Computed values

amorphous 1:4:1 indium-gallium-zinc oxide, O atom (bonded to 3 Ga; 3.74 Å from the defect) at an O vacancy holding two H (charge +2; as one H on metal and a hydroxyl; the missing O was bonded to 2 Ga and 1 Zn; nearest metals Ga at 1.9 Å, Ga at 2.2 Å, Zn at 2.6 Å, Ga at 3.0 Å and Ga at 3.6 Å); HSE06 on r2SCAN geometries (remark: such values missed their lab check; a learned potential made the glass); C_Q(¹⁷O) 5.54 MHz